Calculated properties

formula, space group, method, Fermi-level density of states [per eV per atom]
Fr2Rb2CuO2, C2/m, r2SCAN+rVV10, 0.20
NiCu5, Cm, r²SCAN, 0.45